Computed values

(101̄0)-oriented AlN with one Al–OH bond per surface Al and one N–H bond per surface N, etch step *Al + *OH + HF(g) + NH3(g) → *Al-F + H2O(g) + NH3(g) (HF turning OH into H2O, with NH3 as the proton's relay), 0.93 nm² slab model by rev-vdW-DF2//r²SCAN+rVV10 (remark: not checked against measurements; a higher saddle may lie on the way; the saddle covers only a later part of the step; the surface is metastable, as it has a lower form) → Ea from the start of the path 0.46 eV, ΔETS vs. isolated reactants -0.97 eV, effective barrier (largest energy rise from an earlier to a later state along the pathway, including desorption) 1.03 eV
CoAl in Pm3̄m, compressive loading in the [100] direction, uniaxial stress state by r2SCAN (remark: run without spin, though a magnetic state lies lower at the highest stress) → transverse strain ε⊥ orthogonal to [010] and the load under an applied compressive strain of 0.8% 0.2 %, transverse strain ε⊥ orthogonal to [010] and the load under an applied compressive strain of 2% 0.5 %, transverse strain ε⊥ orthogonal to [010] and the load under an applied compressive strain of 4% 1.1 %, transverse strain ε⊥ orthogonal to [010] and the load under an applied compressive strain of 6% 1.6 %
gas-phase dissociation InMe2(dmp) → InMe(dmp) + CH3, dmp: 3-dimethylaminopropyl by CCSD(T)//ωB97X-D3(BJ) (remark: not checked against measurements) → dissociation energy at 0 K 2.83 eV
aqueous conversion of [Ca(C4H4O6)(OH)(H2O)4]⁻ (distorted octahedral, singlet, ligand bound by 1 carboxyl O, protonated at alcohol O ×2) to [Ca(C4H3O6)(H2O)5]⁻ (pentagonal bipyramidal, singlet, ligand bound by 1 alcohol O and 1 carboxyl O, protonated at alcohol O), balanced by liquid water; ligand, in any protonation state: L-tartrate by PBE0-D3(BJ)/SMD//B3LYP-D4 with no outer waters (remark: not checked against measurements) → standard Gibbs energy change (ΔG°, 25 °C) 6.4 kJ mol⁻¹
Pd₂Si in P6̄2m, isolated [21̄1̄0] wire in vacuum, 0.96 nm in diameter,, periodic Pd₂₂Si₁₁ cell of 33 atoms, current parallel to the wire, at 300 K by PBEsol on rescaled r²SCAN geometries (remark: not checked against measurements; partly reconstructed from the ideal cut; very sensitive to the Fermi level) → Sharvin conductance 3.36 G₀, ballistic conductance per unit cross-sectional area 0.366 ×10¹⁵ S/m², ballistic conductance per unit area normalised by its bulk value 1.04, σ/σ_bulk in the constant relaxation time approximation with τ = τ_bulk 0.398
C in Fd3̄m, O substitutional next to a Sn substitutional, charge -1, spin 1/2, about C1 symmetry, nucleus: O with 1 C at 1.30 Å and 1 Sn at 1.84 Å, part of the defect, 1.87 Å from the atom with the most spin by DD-PBE0 on HSE06 geometries → ¹⁷O A_iso -196 MHz, axial component of the ¹⁷O hyperfine tensor, (A∥ − A_iso)/2 -11.1 MHz, ¹⁷O CQ -9.30 MHz, atomic spin population (Voronoi partitioning) 0.089 electrons
Mo₃Si in Pm3̄n, vacancy-assisted Os migration, Mo-site substitutional–vacancy pair, vacancy also on the Mo site by optB86b-vdW on r²SCAN geometries (remark: not checked against measurements) → Eb(solute–vacancy), with Eb > 0 for attraction 0.47 eV
layered hexagonal AlN co-doped with 16.7 cat% Zn and 16.7 cat% Ge, held flat, 0 GPa, Al₃₂Zn₈Ge₈N₄₈ quasirandom supercell, single configuration by LDA (remark: not checked against measurements) → unit-cell edge length a 3.286 Å, unit-cell dimension along the c axis 4.272 Å
the reaction H2O* → OH* + H* on Mo(110) precovered with 1.1 PhMe per nm², 1.75 nm² cell by harmonic transition-state theory on optB88-vdW//rev-vdW-DF2 (remark: the same calculation in rev-vdW-DF2 missed its lab check on clean surfaces' barriers; any barrier to entering the layer is left out) → common logarithm of the reaction probability per surface collision from the gas phase at 300 °C, layer blocking not included -0.2
non-crystalline In–Ga–Zn oxide with [In]:[Ga]:[Zn] = 1:1:2, O atom (bonded to 2 In and 1 Ga at 1.83 to 2.29 Å), non-defective cell, melt-quench realization 8 by HSE06 on r²SCAN geometries (remark: such values missed their lab check; a learned potential made the glass) → ¹⁷O NMR quadrupolar coupling parameter C_Q 5.00 MHz
TaC in Fm3̄m, cleavage along the (111) plane, complementary C- and Ta-terminated surfaces, initial interplanar distance 1.29 Å at the cleavage plane by r²SCAN+rVV10 on r²SCAN geometries (remark: not checked against measurements; may depend on the slab's thickness; r2SCAN probably overstates the clean faces' magnetism) → relaxed W_sep (1×1 cell, total for the two surfaces) 9.29 J/m2
first intermediate in the aqueous cleavage of the Si-Si bond of SiH2-Si on an edge of a ten-atom cage cut from silicon and capped with H, as on a (100) face (a cluster model of silicon) by OH⁻ with N(CH3)4⁺, 3 further explicit waters, etchant at 1 mol/L, its parts already together, associative path; at this point: adduct by B3LYP-D4/C-PCM → distance between the central Si and the leaving Si 2.883 Å, Si-O bond length (entering group) 1.768 Å, entering group–reaction centre–leaving group bond angle 171 deg
W(110)/a-SiO₂/W(110) stack with 1.8 extra O atoms per nm², O atom (bonded to 1 Si at 1.60 Å and 1 La at 2.20 Å with an angle of 137°; bonded to the added La; 4.5 Å into the amorphous SiO2 from the electrode's outer plane) at La on Si's site (3.0 Å into the amorphous SiO2 from the electrode's outer plane) in a stack by LAK ΔSCF on r²SCAN geometries (remark: atoms' shifts narrowly missed their lab check; one small model of the interface; the stack has a lower, rebuilt form; includes a wider rearrangement of the stack; atoms move off their sites) → ΔEB(O 1s) relative to the same atom in the defect-free system -2.09 eV
RhSi in Pnma, Li on the Rh site, chemical potentials bounded by the elemental phases or spontaneous vacancy formation, competing compounds not considered by RPBE on r²SCAN geometries (remark: not checked against measurements) → Li impurity formation energy in the Rh-rich limit, referenced to bulk Li 1.55 eV, Li impurity formation energy in the Si-rich limit, referenced to bulk Li -0.03 eV
amorphous oxide of In and Ga in the atomic ratio 3:1, In atom (neighbours O at 2.04, 2.15, 2.17, 2.21 and 2.27 Å; nearest metal Ga at 2.97 Å; 2.4 Å from the defect) at an O vacancy (charge +2; the missing O was bonded to 2 In and 1 Ga; nearest metals In at 2.3 Å, Ga at 2.3 Å, In at 2.4 Å, Ga at 3.2 Å and In at 3.4 Å) by r2SCAN (remark: such values missed their lab check, which had only other elements; a learned potential made the glass; includes a lasting rearrangement of the glass) → QCC C_Q for In-115 347 MHz, quadrupolar asymmetry parameter ηQ 0.57
(0001)-oriented wurtzite-phase ZnO, surface-hydroxylated to 5.6 bridging OH groups/nm², O atom (bonded to C, and to Zn of the surface; accepting an H bond from O; one of 2 alike) of intact adsorbed CO2, areal coverage of 0.92 per square nanometer by HSE06 ΔSCF on r²SCAN+rVV10 geometries (remark: not checked against measurements; the slab has an unscreened polarization field; a bond of the surface opens) → ΔBE(O 1s) vs. O bonded to C in CO₂(g) -7.07 eV
amorphous oxide of In and Zn in the atomic ratio 1:2, In atom (bonded to 5 O; 3.57 Å from the defect) at interstitial H (charge -1; as H on metal; nearest metals In at 1.9 Å, In at 2.0 Å, Zn at 2.8 Å, In at 2.9 Å and Zn at 3.1 Å) by LAK on r²SCAN geometries (remark: such values missed their lab check, which had only other elements; a learned potential made the glass; usually not the lowest form at this charge) → QCC C_Q for In-115 180 MHz
β-Si₃N₄, C on the Si site next to C on the Si site, total magnetic moment 1 μB for q = +1 and 0 μB for q = 0, metastable configuration at q = 0 by HSE06 (remark: the pair isn't bound at some charges; such barriers missed their lab check, and real ones can be far lower) → classical hole capture barrier at charge 0 from the configuration coordinate diagram 0.07 eV, Marcus barrier for valence-band hole capture by the 0 charge state 0.05 eV
initially bare Si(100), with buckled dimers (p(2×2)), after adding 13.5 F per nm², one impact of a neutral 25 eV Xe atom, incident along the normal, on a line that passes 0.72 Å from F 1.0 Å above the top and 1.81 Å from Si 0.2 Å below the top, slab at 0 K, depths below the host's highest atom, negative above it by r²SCAN molecular dynamics (remark: one trajectory, not a mean) → depth z of the projectile 63.8 fs into the simulation -1.30 Å, depth z of the projectile 82.7 fs into the simulation -0.68 Å, depth z of the projectile 191.1 fs into the simulation 1.70 Å, depth z of the projectile 350.1 fs into the simulation 1.47 Å, depth z of the projectile 551.1 fs into the simulation -1.30 Å, depth z of the projectile 698.1 fs into the simulation -3.74 Å
amorphous In-Ga-Zn oxide (In:Ga:Zn = 5:1:6), O atom (bonded to 1 In and 3 Zn; 3.58 Å from the defect) at an O vacancy holding one H (charge -1; as H on metal; the missing O was bonded to 1 In, 1 Ga and 2 Zn; nearest metals Ga at 1.5 Å, Zn at 1.9 Å, In at 2.0 Å, Zn at 2.7 Å and Zn at 2.8 Å) by HSE06 on r²SCAN geometries (remark: such values missed their lab check; a learned potential made the glass; it may ionize in a larger cell; metals trap two of the electrons, and in HSE06 such forms are almost never as stable as charge +1) → ¹⁷O NMR quadrupolar coupling parameter C_Q -4.87 MHz
Ta2C in P-3m1, Re on Ta's site, rich limits set by the pure elements or spontaneous vacancies, ignoring other compounds by PBEsol on r²SCAN geometries (remark: not checked against measurements) → Re impurity formation energy in the Ta-rich limit, referenced to bulk Re 1.10 eV, Re impurity formation energy in the C-rich limit, referenced to bulk Re 0.10 eV
cubic CeO₂, Rh on the Ce site by DD-RSH-CAM (remark: less sure for a partly filled d or f shell; r2SCAN misplaces the host's 4f levels) → (4+/-) charge transition level above the VBM 2.06 eV, (4+/-) charge transition level below the CBM 3.08 eV, (-/2-) charge transition level above the VBM 2.61 eV, (-/2-) charge transition level below the CBM 2.53 eV, (2-/3-) charge transition level above the VBM 3.51 eV, (2-/3-) charge transition level below the CBM 1.63 eV
α-cristobalite SiO2(101) with 4.9 single silanols per nm², gain peak (mostly the O-H stretch of hydrogen-bonded OH bonded to Si; the lower in wavenumber of 2 such) in the infrared difference spectrum (after less before, reacting groups only, field normal to the surface, 20 cm-1 line width) of the step O-H* + Hf(OiPr)4 → O-Hf(OiPr)3* + iPrOH, 1.6 nm² cell by r²SCAN+rVV10 (remark: such values missed their lab check in r2SCAN+rVV10; the product may have lower forms) → harmonic normal-mode frequency 3235 cm-1
parallel GaS bilayer at 50% of the interlayer displacement from AbbA BccB to AbbA CaaC stacking, ε_biaxial = +4%, registry given bottom first, anions in caps by rev-vdW-DF2 (remark: not checked against measurements) → stacking energy relative to AbbA BccB 17.01 meV per unit cell, interlayer spacing d (between the facing atomic planes) 3.196 Å